{"compound": "monoclinic Ag1 Ga1 O8 Se2", "space_group": "C2/m", "system": "-3% biaxial strain in the (001) plane", "method": "r²SCAN", "a-axis length [Å]": 7.903, "b [Å]": 5.240, "c lattice constant [Å]": 7.453, "ρ_calc [g/cm3]": 5.000, "average nearest-neighbor distance ⟨dNN⟩ [Å]": 1.729, "minimum first-shell distance around Se [Å]": 1.610}
{"compound": "HfZrTi2As2", "space_group": "I4mm", "method": "r²SCAN", "a-axis length [Å]": 3.762, "c lattice constant [Å]": 14.81, "ρ_calc [g/cm3]": 8.164, "average nearest-neighbor distance ⟨dNN⟩ [Å]": 2.703, "minimum first-shell distance around Hf [Å]": 2.758, "d_max from Hf to its first coordination shell [Å]": 2.834}